Simulation summary

monoclinic Sc6SiTe5 (010) surface [C2/m, No. 12], 18.3-Å-thick slab by r²SCAN => mean distance to the nearest neighbour 2.741 Å, distance between the film's outermost nuclei 16.84 Å, shortest distance between two atoms 2.544 Å